A C atom (in C6H16NSi; bonded to H, N and 2 C; one of 2 alike) of reacted SiH3(NiPr2) (split into C6H16ClNSi (with Cl from the slab, with no bond to the surface) and H (on Ge)) on Si0.5Ge0.5(100)-(2×1), with one Cl on each dimer atom (coverage 0.82 per nm²) was studied in HSE06 ΔSCF on r²SCAN+rVV10 geometries (remark: not checked against measurements; one random arrangement of the alloy; other products may be lower), where its core-level C 1s binding-energy shift (relative to C bonded to H, N and 2 C in gaseous SiH3(NiPr2)) equals -0.38 eV.

Within HSE06, interstitial O near the interface of SiO2 on Si3N4 (1.5 Å into the amorphous Si3N4 from interface 2, bonded to 3 Si at charge +2, bonded to 2 Si at charge -2, Fermi level at the VBM of amorphous Si3N4, against O2 molecules) (remark: one site in one model; not checked against measurements) is found to have a formation energy (q = 0) of -0.11 eV.

Within LAK on r²SCAN geometries, an O atom (bonded to 2 In and 1 Ga at 1.78 to 2.18 Å) in a-In-Ga-O (cation ratio In:Ga = 3:1) (non-defective cell, melt-quench realization 6) (remark: such values missed their lab check; a learned potential made the glass) is found to have an electric quadrupole coupling constant C_Q of the O-17 nucleus of 5.50 MHz.

Nb incorporated on the Hf sublattice paired with La incorporated on the Hf sublattice (Nb_{Hf}–La_{Hf}) in baddeleyite-type hafnia (q = +1, S = 1/2, approximately C1 symmetry) was studied in r²SCAN on HSE06 geometries, where its total spin-up minus spin-down population of the Hf atoms equals -0.03 electrons, its total spin-up minus spin-down population of the La atoms equals 0.02 electrons, its total spin-up minus spin-down population of the Nb atoms equals 0.00 electrons and its total spin-up minus spin-down population of the O atoms equals 1.00 electrons.

Within r2SCAN, Ta_Si at the perfect screw dislocation in silicon (No. 227) (Burgers vector 1/2⟨110⟩, line along ⟨110⟩, core structure: glide set, reconstructed with a double period, one defect per 15.4 Å of line) (remark: this method missed its lab check) is found to have a dislocation binding energy for a Fermi level 0.21 eV above the valence band maximum, positive if attractive of 1.58 eV and a dislocation binding energy for a Fermi level 0.57 eV above the valence band maximum, positive if attractive of 1.57 eV.

An O atom (bonded to 1 In and 2 Ga; 2.53 Å from the defect) at an O vacancy holding one H (charge -1; as H on metal; the missing O was bonded to 3 In and 1 Ga; nearest metals In at 1.6 Å, Ga at 1.7 Å, In at 2.4 Å, In at 2.4 Å and Ga at 3.6 Å) in a-In-Ga-O (cation ratio In:Ga = 1:1) was studied in r2SCAN (remark: such values missed their lab check; a learned potential made the glass; metals trap two of the electrons, and in HSE06 such forms are almost never as stable as charge +1), where its electric quadrupole coupling constant C_Q of the O-17 nucleus equals 4.65 MHz and its quadrupolar asymmetry equals 0.66.

Ta incorporated on the Hf sublattice paired with Si incorporated on the Hf sublattice (Ta_{Hf}–Si_{Hf}) in ordered Hf₀.₅Zr₀.₅O₂ (No. 7) (polar orthorhombic phase, Hf and Zr in alternate (001) planes, charge 0, spin 1/2, about C1 symmetry, nucleus: O with 1 Ta at 1.95 Å and 2 Zr at 2.03 to 2.11 Å, 1.95 Å from the atom with the most spin) was studied in r²SCAN on HSE06 geometries (remark: this charge is never the stable one; in a test radical the isotropic part was over 25% off the all-electron value), where its isotropic hyperfine parameter a for ¹⁷O equals 1.41 MHz and its anisotropic part b of the ¹⁷O hyperfine interaction (A∥ = a_iso + 2b) equals -1.79 MHz.

F at an interstitial site (Fᵢ) in ordered inverse spinel zinc orthostannate (No. 91) was studied in HSE06, where its shortest F–Zn bond length, q = -1 equals 1.91 Å.

the reaction Ir(CH2CHCH2)3* → Ir(CH2CHCH2)2* + CH2CHCH2* on Ir(111) precovered with 5.0 O per nm² (1.61 nm² cell) was studied in r²SCAN+rVV10//rev-vdW-DF2 (remark: the same calculation in rev-vdW-DF2 missed its lab check on clean surfaces' barriers; DFT didn't follow the whole path), where its forward barrier Ea,fwd, referenced to the adsorbed reactant equals 0.17 eV.

Within RPBE on rescaled r²SCAN geometries, N at an interstitial site (Nᵢ) in iridium dioxide (No. 136) (kick-out configuration with N on the O site, in equilibrium with 1 bar N₂, provided no compound precipitates) (remark: not checked against measurements) is found to have a log10 of the nitrogen solubility (atoms per host atom) at 100 °C of -61.5, a log10 of the nitrogen solubility (atoms per host atom) at 400 °C of -36.1 and a log10 of the nitrogen solubility (atoms per host atom) at 800 °C of -24.4.

Within r²SCAN+rVV10, a Mo atom (in F5Mo; bonded to 5 F, and to O of the surface) of reacted MoF6 (split into F5MoO (with O from the slab, on In) and F (on In)) on fluorinated bixbyite In2O3(111), with 3.4 bridging F per nm² (coverage 0.56 per nm²) (remark: other products may be lower) is found to have a shortest Mo–F bond length of 1.83 Å, a maximum Mo–F bond length of 2.08 Å, a bond length between adsorbate Mo and surface O of 1.66 Å and a height z (z = 0 at the top heavy atom of the adsorbate-free surface) of 2.2 Å.

hafnium monocarbide (No. 225) (tensile axis ∥ [111], all other σij = 0) was studied in r2SCAN (remark: past the first instability in r2SCAN), where its bond distance r_Hf–C (bond with the largest elongation, ε_tensile = 32.5%) equals 2.542 Å, its bond distance r_Hf–C (bond with the largest elongation, ε_tensile = 35%) equals 2.561 Å, its bond distance r_Hf–C (bond with the largest elongation, ε_tensile = 37.5%) equals 2.580 Å and its bond distance r_Hf–C (bond with the largest elongation, ε_tensile = 40%) equals 2.598 Å.

Within rev-vdW-DF2, interstitial F in the Rh(111) subsurface (adsorbate density 5.3 F nm⁻² (3/cell), lowest-energy position of the weakest-bound atom for depths from 2.15 to 4.3 Å, remaining adsorbates on the surface) (remark: a host atom moved far off its site; metastable, as a structure with a displaced host atom lies lower) is found to have a maximum displacement d_max of any host atom in response to all F in the supercell of 1.50 Å and a F-induced host strain energy (supercell total for all F atoms) of 3.65 eV.

Within r2SCAN, In at the Σ13 (510)[001] symmetric tilt grain boundary in fcc Cu (one solute atom per 0.98 nm²) (remark: not checked against measurements) is found to have a surface segregation energy from a substitutional site in bulk Cu, solute at its most stable site on either fracture surface (negative if bound) of -1.33 eV.

Si incorporated on the N sublattice (Si_{N}) in gallium(III) nitride (neutral charge state with 1 unpaired electron) was studied in HSE06 (remark: from a small supercell, whose images affect the defect strongly), where its shortest Si–Ga interatomic distance equals 2.21 Å, its bond-stretching force constant k between Si and its nearest Ga neighbor equals 12.6 eV/Å², its interatomic distance r_Si–Ga (2nd nearest Ga) equals 2.21 Å, its bond-stretching force constant between silicon and its 2nd closest gallium atom equals 13.8 eV/Å², its d(Si–Ga) for the 3rd nearest Ga atom equals 2.22 Å and its Si–Ga bond-stretching force constant k (3rd closest Ga atom) equals 11.0 eV/Å².

a-In-Ga-Sn-O (In:Ga:Sn = 4:1:1) containing an H_i defect (-1 charge, hydroxyl H on an O linked to In at 2.14, 2.15, 2.62 Å, next O at 1.54 Å from H) was studied in r2SCAN (remark: a learned potential made the glass; this method's wavenumbers just missed their lab check), where its harmonic O-H stretching frequency equals 2847 cm-1, its O–H bond length equals 1.009 Å and its H Bader charge equals 0.62 e.

the gas-phase protolysis WH2Cp2 + PH3 → WH2(PH2)Cp + CpH was studied in ωB97M-V//ωB97X-D3(BJ), where its Eckart tunneling correction factor for the highest transition state at 100 °C equals 1, its Eckart tunneling correction factor for the highest transition state at 200 °C equals 1, its Eckart tunneling correction factor for the highest transition state at 300 °C equals 1 and its Eckart tunneling correction factor for the highest transition state at 400 °C equals 1.

Within PBEsol, diffusion of the pair of substitutional S and a vacancy on Ir sites along the Σ5 (310)[001] symmetric tilt grain boundary in CsCl-type IrAl (remark: not checked against measurements; a path might leave an antisite behind; a lower path may exist) is found to have a migration energy along [1-30] of 5.10 eV, a lowest-direction migration energy relative to bulk of -2.00 eV and a migration barrier in the easiest direction minus the bulk's, plus the segregation energy of -3.29 eV.

An O atom (in CHFeO2; bonded to C and Fe; accepting an H bond from O; one of 2 alike) of the adsorbed product of the step O-Fe(C5H5)* + HCOOH → O-Fe(O2CH)* + CpH (earlier: FeCp2 binds at O-H and loses Cp as CpH) on α-cristobalite SiO2(101) with 4.9 single silanols per nm² (coverage 0.61 per nm²) was studied in HSE06 ΔSCF on r²SCAN+rVV10 geometries (remark: its lab check passed, but had no case like this; the product may have lower forms; less sure, as electrons probably drifted into a level that the hole pulls down), where its O 1s BE (vs. E_vac of the adsorbate-free surface, one-point calibration to experiment) equals 538.02 eV and its O 1s chemical shift referenced to the substrate's own O 1s line equals 0.06 eV.

perovskite BaZrO₃ with 1 N and 1 F both substituting for O per 8 formula units (lowest-energy configuration found, zero stress, Pmm2, pseudocubic axes a ≤ b ≤ c) was studied in PBEsol on r²SCAN+rVV10 geometries (remark: this method missed its lab check; its symmetry isn't settled), where its optical dielectric constant ε_opt (E ∥ a) equals 4.94, its b-axis optical permittivity equals 4.95 and its ε∞ along c equals 4.97.

An O atom (neighbours Ga at 1.90 Å (which has 5 O), In at 2.10 Å (6 O), In at 2.15 Å (6 O)) in amorphous 3:2:1 indium-gallium-zinc oxide (defect-free quenched configuration #3, spectral broadening 1 eV, measured ZnO peak used as the energy calibration standard) was studied in LAK with a full core hole on r²SCAN geometries (remark: such values missed their lab check; a learned potential made the glass), where its O K-edge absorption threshold (taken at a cross-section of 0.25 Mb) equals 531.55 eV, its centre of gravity of the oxygen K-edge X-ray absorption spectrum over 528–548 eV equals 538.43 eV, its photon energy of the 1st of 4 absorption maxima at the oxygen K edge equals 533.3 eV, its photon energy of O K-edge absorption peak 2 of 4 equals 538.2 eV, its O K-edge absorption peak energy (3rd of 4 peaks) equals 540.0 eV and its O K-edge XANES peak energy (peak 4 of 4) equals 545.0 eV.

Si₂H₆* dissociation to SiH₃SiH₂* + H* on F/Mo(110) with 7.1 F atoms/nm² (supercell area of 1.12 nm²) was studied in r²SCAN+rVV10//rev-vdW-DF2 (remark: not checked against measurements; the layer rearranges into a higher form than its reference, and a lower one may exist; an adsorbate has partly split; an adsorbed state may be short-lived; it may split as it lands), where its surface reaction energy ΔE, each adsorbate in its own cell equals -0.01 eV.

Within HSE06, Ni on Ge's site in Ge4SeS3 (P-1) (an ordered alloy, on the 2i site with 3 S neighbours at a mean 2.44 Å) (remark: this method missed its lab check on levels) is found to have a ZPL (e⁻ capture at q = 0) of 1.04 eV, a dFC (electron capture, initial charge state 0) of 0.29 eV, an average phonon energy for electron capture in charge state 0 of 24 meV, a lower-bound Huang-Rhys factor for capture of an electron by the defect with charge 0 of 11.7, a configuration-coordinate crossing-point barrier for electron capture by the 0 charge state of 0.49 eV and an Eem (radiative e⁻ capture, initial charge 0) of 0.75 eV.

Within DD-r²SCAN, Ge on Zr's site next to La on Zr's site in monoclinic ZrO2 (P21/c) (in its lowest form at each charge) (remark: the pair may not be bound; not checked against measurements) is found to have a ΔV_rel (q = -3, EF = EV) of 31.1 Å3, a relaxation volume at charge -3, Fermi level at the bottom of the conduction band of 30.2 Å3, a slope of defect formation energy vs. (001) biaxial tensile strain, charge state -3, Fermi level at VBM of -349 meV/% and a dE_f/dε (uniaxial stress ∥ [100], tensile ε > 0, q = -3, EF = E_VBM) of -284 meV/%.